Simulation summary

trigonal Pt$_5$SSe$_8$Te (#156), +2% biaxial strain in the (0001) plane / r2SCAN / theoretical E$_{gap}$ 0.00 eV
tetragonal Ir$_2$AgZn$_5$ (#139), -1% uniaxial strain along [100] / r2SCAN / average volume per atom 14.0 Å^3/atom